Computed values

## Ni2CoS6 (Pbca, #61)
r2SCAN meta-GGA results
volume: 14.9 Å³ per atom

## MnZn3 (P6_3/mmc, #194)
r2SCAN meta-GGA results
K0: 93 GPa

## Fe2AlVO6 (R3, #146), start: HSE06
G0W0@HSE06 results
HSE06+G0W0 band gap: 2.19 eV
spin-conserving Eg^dir (G0W0/HSE06): 2.22 eV
spin splitting of the conduction band edge (HSE06+G0W0): 1.97 eV
VBM spin splitting (G0W0, HSE06 starting point): 1.86 eV

## CoRhGe (Pnma, #62)
DFT (PBEsol) results
volume: 12.5 Å³ per atom